First-principles data

Sn2PtS6 (tin platinum sulfide) in P-3m1 by PW91 => electron band mass 0.40 m₀
ZnMgPI in P3m1, 4 GPa by PBE => electron band mass 0.20 m₀